Simulation summary

compound, space group, system, theory, remark, result
TiCo6Ge6, P6/mmm, -2% biaxial strain in the (11-20) plane, PBEsol, -, "density of states within about 0.4 eV of the Fermi level 0.753 states/eV per atom; energy relative to the unstrained cell 14.51 meV/atom; mean in-plane stress, positive in tension -9.294 GPa"
NbSi7C8, Cm, -, r²SCAN, -, density of states within about 0.4 eV of the Fermi level 0.172 states/eV per atom
WS3, P6/mmm, -, PBE, -, density of states within about 0.4 eV of the Fermi level 0.542 states/eV per atom
Ta3WS8, Imm2, ε_biax = -2.4% in the (010) plane, LDA, -, "density of states within about 0.4 eV of the Fermi level 0.496 states/eV per atom; energy relative to the unstrained cell 18.68 meV/atom; mean in-plane stress, positive in tension -7.583 GPa"
Nb2Si4C3Ge3, P3m1, -, PBEsol, -, density of states within about 0.4 eV of the Fermi level 0.310 states/eV per atom
Ti2TaRh6Pt3, Pmm2, using the Ti2TaCo6Pt3 cell parameters, AM05, -, density of states within about 0.4 eV of the Fermi level 0.449 states/eV per atom
InLiO, P4/mmm, -, revPBE+D3, -, density of states within about 0.4 eV of the Fermi level 0.152 states/eV per atom
HfNbTi2O8, Cm, ε_biax = +1.6% in the (100) plane, PBEsol, doubtful, density of states within about 0.4 eV of the Fermi level 0.278 states/eV per atom